According to DFT-PBEsol, a 2-atom Sb cluster on monolayer 1T-SnS2 (unreacted with the surface) (remark: the same calculation in r2SCAN+rVV10 missed its lab check) has an energy of the heaped or upright form less the flat-lying form of 0.43 eV.

According to PBEsol on r2SCAN geometries, the recoil ejection of Cu from the surface of surface obtained by adding 8.4 Cl atoms per nm² to bare Cu(110) (Cu launched straight out along the surface normal, 7×Cu-Cu + 2×Cu-Cl bonds, 1.82 Å under the highest atom, A = 0.72 nm², T = 0 K) (remark: the same calculation in r2SCAN missed its lab check on differences between elements' cohesive energies) has a frozen-atom removal energy (to take neutral Cu far away with every atom frozen) of 4.79 eV.

At the RPBE//r2SCAN+rVV10 level, the reaction O-H* + O-SiH2(NEt2)* → (O)2SiH2* + HNEt2 (later ligand exchange; following O-H* + SiH2(NEt2)2 → O-SiH2(NEt2)* + HNEt2; the grafted Si is bonded to one O of the surface) on monoclinic HfO2(-111) hydroxylated to 2.3 terminal OH/nm² and 2.3 bridging OH/nm² (slab area 1.31 nm² per cell) (remark: not checked against measurements) shows a reaction energy (to the separated products, at the best site found) of -0.79 eV.

At the transition-state theory on r2SCAN+rVV10 level, the reaction Al-O + H2 → Al-H + H-O of one molecule with one Al-O bond in non-crystalline HfAl2O5 (one representative 1.79 Å bond forming angles of 107°, 109° and 110° at O, with 4 O ligands on the attacked Al and 2 Al and 2 Hf on the leaving O) (remark: not checked against measurements; a learned potential made the glass; other bonds change too; the search is unsure in glasses with a metal; the attacked bond doesn't fully break; no tunnelling or back reaction) shows a log10 of the rate constant in s⁻¹ (once the molecule is beside the bond, 400 °C) of 5.4, a log10 of the rate per bond in s⁻¹ (in equilibrium with the gas at 1 bar, 400 °C) of -14.7, a log10 of the rate constant in s⁻¹ (once the molecule is beside the bond, 900 °C) of 8.6 and a log10 of the rate per bond in s⁻¹ (in equilibrium with the gas at 1 bar, 900 °C) of -5.8.

According to r2SCAN+rVV10, one Br atom on free-standing graphene with a four-atom hole (one C and its three neighbours) (TS geometry for crossing the membrane) (remark: bonds of the sheet break open) has a distance from the sheet's mid-plane of 0.00 Å, a Bader charge of Br of 0.39 e, a magnetic moment in the PAW sphere of Br of 0.00 μB, a shortest distance from the guest Br to the sheet's C of 1.84 Å, a largest displacement of an atom of the sheet of 0.52 Å and a deformation energy of the sheet of 2.06 eV.

At the DFT-r2SCAN level, a pair made of a Si-on-Hf substitution and a F-on-O substitution in ordered Hf0.5Zr0.5O2 (space group Pc) (polar orthorhombic phase, Hf and Zr in alternate (001) planes, charge +1, at a 3-fold site of O, C1 symmetry, local vibrational mode: the 2nd highest of 3, mainly a stretch of O-Si) (remark: its lab check passed, but had no case like this) shows an isotope shift of the harmonic wavenumber (³⁰Si in place of ²⁸Si at the defect's Si) of -11.5 cm-1 and an isotope shift of the harmonic wavenumber (¹⁸O in place of ¹⁶O at an O 1.63 Å from the defect's Si) of -21.4 cm-1.

According to r2SCAN+rVV10, the band of the S-H stretch of weakly hydrogen-bonded SH bonded to Ge (3 modes per cell) on Ge(100)-2×1 saturated with one SH and one H per dimer (SH groups aligned on one side of the row) (supercell cross-section 1.3 nm²) (remark: not checked against measurements) has an infrared intensity (per cell, field normal to the surface) of 0.5 km/mol.

At the TASK level, interstitial hydrogen near the interface between HfO2 and Ge(001) (3.8 Å into the amorphous HfO2 from interface 1, the upper (001) face of Ge against HfO2, bonded to 1 O at charge +1, bonded to 3 Hf at charge -1) (remark: one site in one model; includes a wider rearrangement of the stack; its rebonding leaves an atom further out short of a bond; its depth differs with its charge; the same calculation in HSE06 missed its lab check) shows an effective correlation energy U (charge 0) of -1.97 eV.

According to DFT-r2SCAN, an extra Ir atom in amorphous Y2Si2O7 (charge +1, mean over cells) (remark: a learned potential made the glass) has a Bader charge of Ir (at the transition state of migration) of 0.45 e, a net spin moment (at the transition state of migration) of 0.0 μB, a distance from Ir to its nearest atom (at the transition state of migration) of 2.01 Å and a strain energy of the glass (at the transition state of migration) of 3.05 eV.

According to r2SCAN+rVV10, a C atom (bonded to H and 2 C, and to W of the surface; one of 2 alike) of intact adsorbed Pt(MeCp)Me3 on clean W(110) surface (coverage 0.88 × 10¹⁴ cm⁻²) (remark: partly dissociated, with a bond stretched by over 18%; at best metastable, as a reacted form is lower) has a bond length C-H of 1.09 Å, a shortest bond length C-C of 1.46 Å, a longest bond length C-C of 1.51 Å, a bond length C-W (to the surface) of 2.25 Å and a height above the adsorbate-free surface's top heavy atom of 2.2 Å.

At the r2SCAN ΔSCF on r2SCAN+rVV10 geometries level, a C atom (in C9H17N2Zr; bonded to 3 H and N; C-N 1.47 Å; one of 2 alike) of the adsorbed product of the step O-H* + ZrCp(NMe2)3 → O-Zr(C5H5)(NMe2)2* + HNMe2 on hydroxylated monoclinic ZrO2(001), with 7.5 bridging OH per nm² (coverage 0.93 per nm²) (remark: its lab check passed, but had no case like this; the product may have lower forms) shows a core-level C 1s binding energy (from the vacuum level of the adsorbate-free surface, calibrated to one measured line) of 290.39 eV.

According to DFT-HSE06, a pair made of an O-site vacancy and a Zr-on-Si substitution in α-quartz silica (total spin moment of 0 μB in the +2 charge state and 1 μB in the +1 charge state, with a metastable structure in the +1 charge state) (remark: it has rearranged away from the named sites; one charge is never the lowest (negative U); an unsure charge correction; such energies were too low in their lab check) has a vertical emission energy if radiative (electron capture at charge +2) of 1.36 eV, a vertical photoionization energy (electron release from charge +1) of 4.51 eV, a vertical emission energy if radiative (hole capture at charge +1) of 3.31 eV and a vertical photoionization energy (hole release from charge +2) of 6.46 eV.